Calculated properties

Compound & Symmetry & Functional & Remark & Energy of mixing ΔE_mix (reference states: Sn₄BiP₂ and Sn₄BiAs₂, both in space group R3̄m) [meV atom⁻¹] \\
\hline
Sn₄BiAsP & P2₁/m, monoclinic & BEEF-vdW & doubtful: it includes the strain energy of another functional's geometry & 1.714 \\